Calculated properties

According to r2SCAN, K3Y2PuO6 (C2/m, No. 12) has a convex hull distance ΔE_hull of 4 meV/atom, a crystal binding energy relative to isolated atoms of 5.50 eV atom⁻¹, a crystallographic density Dx of 5.34 g/cm^3 and a formation energy per atom including spin-orbit coupling of -2.907 eV atom⁻¹.

At the r2SCAN+rVV10 level, CsHgBr3 (C2/c, No. 15) shows a convex hull distance ΔE_hull of 0.0 meV/atom, a crystal binding energy relative to isolated atoms of 2.38 eV atom⁻¹, a crystallographic density Dx of 5.29 g/cm^3 and a formation energy per atom including spin-orbit coupling of -1.183 eV atom⁻¹.